* tetragonal Hf3Se2 (space group I4/mmm, #139), +1% [110] uniaxial strain: HSE06+D3(BJ) D(E) averaged from about 0.2 eV below to about 0.2 eV above EF 0.262 states/eV per atom, energy relative to the unstrained structure 1.916 meV atom⁻¹, tension-positive uniaxial stress 3.027 GPa
* wurtzite AlAs (space group P63mc), at 1 GPa: r²SCAN volumetric change -1.267 %